DFT results

According to PET-OMat-S (machine-learned potential), LuInGa2N4 (P3m1) has an elastic tensor component C44 of 41.45 GPa, an isotropic Poisson ratio (VRH) of 0.309, a polycrystalline longitudinal sound velocity of 5.389 km s⁻¹, a speed of sound (shear waves, polycrystal) of 2.835 km s⁻¹ and a θ_D from elastic constants of 390.4 K. According to SevenNet-0 (machine-learned potential), Cd2La3In (P4/mmm) has an elastic tensor component C44 of 13.36 GPa and an isotropic Poisson ratio (VRH) of 0.426. At the DFT (PBEsol) level, TiIrRhCu (F4̄3m, cubic) shows an elastic tensor component C44 of 127.1 GPa and an isotropic Poisson ratio (VRH) of 0.378. According to SevenNet-l3i5 (machine-learned potential), Si5CGe4 (R3m) has an elastic tensor component C44 of 40.00 GPa, an isotropic Poisson ratio (VRH) of 0.305, an estimated Vickers hardness (empirical correlation) of 5.551 GPa, a polycrystalline longitudinal sound velocity of 5.902 km s⁻¹, a speed of sound (shear waves, polycrystal) of 3.125 km s⁻¹ and a θ_D from elastic constants of 386.1 K. According to r2SCAN meta-GGA, EuLiSF (P4/nmm, tetragonal) has an elastic tensor component C44 of 41.14 GPa, a largest atomic spin magnetic moment of 6.820 Bohr magnetons, an isotropic Poisson ratio (VRH) of 0.233, a polycrystalline longitudinal sound velocity of 4.514 km s⁻¹, a speed of sound (shear waves, polycrystal) of 2.664 km s⁻¹ and a θ_D from elastic constants of 341.3 K. At the Stillinger-Weber (force field) level, HgZn2Te3 (P3m1) shows an elastic tensor component C44 of 15.03 GPa, an isotropic Poisson ratio (VRH) of 0.336, a polycrystalline longitudinal sound velocity of 3.338 km s⁻¹, a speed of sound (shear waves, polycrystal) of 1.660 km s⁻¹ and a θ_D from elastic constants of 178.4 K. According to SevenNet-l3i5 (machine-learned potential), Hf₃VP₄ (P3m1, trigonal) has an elastic tensor component C44 of 99.66 GPa, an isotropic Poisson ratio (VRH) of 0.327, a polycrystalline longitudinal sound velocity of 4.939 km s⁻¹, a speed of sound (shear waves, polycrystal) of 2.504 km s⁻¹ and a θ_D from elastic constants of 324.9 K. At the PET-OMat-S (machine-learned potential) level, V₇Mo (I4/mmm, tetragonal) shows an elastic tensor component C44 of 5.03 GPa, an isotropic Poisson ratio (VRH) of 0.453, a polycrystalline longitudinal sound velocity of 5.393 km s⁻¹, a speed of sound (shear waves, polycrystal) of 1.585 km s⁻¹ and a θ_D from elastic constants of 224.7 K. According to PET-MAD-S 1.6 (machine-learned potential), Zr₃RhGa₃Ge₂ (P6̄2m, hexagonal) has an elastic tensor component C44 of 59.55 GPa, an isotropic Poisson ratio (VRH) of 0.347, a polycrystalline longitudinal sound velocity of 4.955 km s⁻¹, a speed of sound (shear waves, polycrystal) of 2.400 km s⁻¹ and a θ_D from elastic constants of 310.6 K. At the GFN1-xTB (tight binding) level, V₄TiC₄ (I4/m, tetragonal) shows an elastic tensor component C44 of 81.98 GPa, an isotropic Poisson ratio (VRH) of 0.299, a polycrystalline longitudinal sound velocity of 7.410 km s⁻¹, a speed of sound (shear waves, polycrystal) of 3.969 km s⁻¹ and a θ_D from elastic constants of 621.7 K. At the DFT (PBEsol) level, AgCuHgSiSe₄ (I4̄, tetragonal) shows an elastic tensor component C44 of 26.77 GPa, an isotropic Poisson ratio (VRH) of 0.361, a polycrystalline longitudinal sound velocity of 3.761 km s⁻¹, a speed of sound (shear waves, polycrystal) of 1.752 km s⁻¹ and a θ_D from elastic constants of 205.1 K. According to PET-OMat-S (machine-learned potential), In₃Ga₄P₆As (R3m, rhombohedral) has an elastic tensor component C44 of 32.94 GPa, an isotropic Poisson ratio (VRH) of 0.260, an estimated Vickers hardness (empirical correlation) of 5.576 GPa, a polycrystalline longitudinal sound velocity of 5.066 km s⁻¹, a speed of sound (shear waves, polycrystal) of 2.886 km s⁻¹ and a θ_D from elastic constants of 332.7 K. According to PET-OMat-S (machine-learned potential), SrIrZn₂ (R3m, rhombohedral) has an elastic tensor component C44 of 13.09 GPa, an isotropic Poisson ratio (VRH) of 0.318, a polycrystalline longitudinal sound velocity of 3.307 km s⁻¹, a speed of sound (shear waves, polycrystal) of 1.709 km s⁻¹ and a θ_D from elastic constants of 200.9 K. According to DFT (PBEsol), PdAg₂Br₆ (P3̄1m, trigonal) has an elastic tensor component C44 of 10.28 GPa, an isotropic Poisson ratio (VRH) of 0.406, a polycrystalline longitudinal sound velocity of 3.377 km s⁻¹, a speed of sound (shear waves, polycrystal) of 1.344 km s⁻¹ and a θ_D from elastic constants of 155.8 K. At the PET-OMAD-S (machine-learned potential) level, BaCaLa₂Au (P4/mmm, tetragonal) shows an elastic tensor component C44 of 8.79 GPa, an isotropic Poisson ratio (VRH) of 0.280, a polycrystalline longitudinal sound velocity of 3.409 km s⁻¹, a speed of sound (shear waves, polycrystal) of 1.886 km s⁻¹ and a θ_D from elastic constants of 182.2 K. At the PET-MAD-S 1.6 (machine-learned potential) level, CsLuTeSe (R3m) shows an elastic tensor component C44 of 20.81 GPa, an isotropic Poisson ratio (VRH) of 0.226, a polycrystalline longitudinal sound velocity of 3.231 km s⁻¹, a speed of sound (shear waves, polycrystal) of 1.923 km s⁻¹ and a θ_D from elastic constants of 194.9 K. According to PET-OMat-S+D3(BJ) (machine-learned potential), Na₂InRhCl₆ (R3, rhombohedral) has an elastic tensor component C44 of 6.96 GPa, an isotropic Poisson ratio (VRH) of 0.284, a polycrystalline longitudinal sound velocity of 3.075 km s⁻¹, a speed of sound (shear waves, polycrystal) of 1.688 km s⁻¹ and a θ_D from elastic constants of 192.8 K. At the r2SCAN meta-GGA level, AuCuInGaSe₄ (I4̄, tetragonal) shows an elastic tensor component C44 of 13.02 GPa, a highest phonon frequency at q = 0 for the cell used in the calculation of 239.6 cm⁻¹, an isotropic Poisson ratio (VRH) of 0.386, a polycrystalline longitudinal sound velocity of 3.630 km s⁻¹, a speed of sound (shear waves, polycrystal) of 1.566 km s⁻¹ and a θ_D from elastic constants of 181.3 K. According to PET-OMat-S (machine-learned potential), In₄PAs₂Sb (P4̄m2, tetragonal) has an elastic tensor component C44 of 31.82 GPa, an isotropic Poisson ratio (VRH) of 0.283, an estimated Vickers hardness (empirical correlation) of 3.585 GPa, a polycrystalline longitudinal sound velocity of 3.885 km s⁻¹, a speed of sound (shear waves, polycrystal) of 2.138 km s⁻¹ and a θ_D from elastic constants of 227.2 K. According to PET-OMat-S (machine-learned potential), La₃MgN (P4/mmm, tetragonal) has an elastic tensor component C44 of 30.63 GPa, an isotropic Poisson ratio (VRH) of 0.224, a polycrystalline longitudinal sound velocity of 3.286 km s⁻¹, a speed of sound (shear waves, polycrystal) of 1.959 km s⁻¹ and a θ_D from elastic constants of 215.2 K. According to PET-MAD-S 1.6 (machine-learned potential), Hf₄PdGa (I422, tetragonal) has an elastic tensor component C44 of 64.12 GPa, an isotropic Poisson ratio (VRH) of 0.338, a polycrystalline longitudinal sound velocity of 3.781 km s⁻¹, a speed of sound (shear waves, polycrystal) of 1.870 km s⁻¹ and a θ_D from elastic constants of 231.4 K. According to DFT (PBEsol), CdTlAsSe (R3m, rhombohedral) has an elastic tensor component C44 of 14.87 GPa, an isotropic Poisson ratio (VRH) of 0.342, a polycrystalline longitudinal sound velocity of 3.287 km s⁻¹, a speed of sound (shear waves, polycrystal) of 1.612 km s⁻¹ and a θ_D from elastic constants of 174.8 K. At the MACE-MPA-0 (machine-learned potential) level, Zn₂Hg₂SeTe₃ (P3m1, trigonal) shows an elastic tensor component C44 of 14.37 GPa, an isotropic Poisson ratio (VRH) of 0.324, a polycrystalline longitudinal sound velocity of 3.111 km s⁻¹, a speed of sound (shear waves, polycrystal) of 1.588 km s⁻¹ and a θ_D from elastic constants of 167.1 K. According to PET-OMat-S (machine-learned potential), NiCo₃GeSi₃ (R3, rhombohedral) has an elastic tensor component C44 of 82.48 GPa, an isotropic Poisson ratio (VRH) of 0.297, a polycrystalline longitudinal sound velocity of 6.575 km s⁻¹, a speed of sound (shear waves, polycrystal) of 3.535 km s⁻¹ and a θ_D from elastic constants of 522.5 K.